* AlI_ads + H_ads → Al_ads + HI_ads on the (111) surface of copper: RPBE//rev-vdW-DF2 (remark: no saddle, and the path may rise further; the top lies below the separated reactants or products) energy of the proposed path's top above the separately adsorbed reactants 2.12 eV
* surface reaction Al(CH3)2Cl* + RhF6* ⟶ Al(CH3)2ClF* + RhF5* on the Al/Rh-terminated RhAl(110) slab: r2SCAN+rVV10//rev-vdW-DF2 (remark: the same calculation in rev-vdW-DF2 missed its lab check; no saddle, as the path falls straight to the products; further bonds break past the saddle; the top lies below the separated reactants or products) energy of the proposed path's top above the separately adsorbed reactants -1.43 eV
* HCl(a) + O(a) → OH(a) + Cl(a) on Rh(111): rev-vdW-DF2 (remark: this method missed its lab check; no saddle, as the path falls straight to the products; the top lies below the separated reactants or products) energy of the proposed path's top above the separately adsorbed reactants -0.05 eV
* reaction CH3OH* + O* → CH3O* + OH* on the Mo(321) surface: r2SCAN+rVV10//rev-vdW-DF2 (remark: the same calculation in rev-vdW-DF2 missed its lab check; a lower minimum lies just before the saddle; no saddle was found on the path; the top lies below the separated reactants or products) energy of the proposed path's top above the separately adsorbed reactants -0.05 eV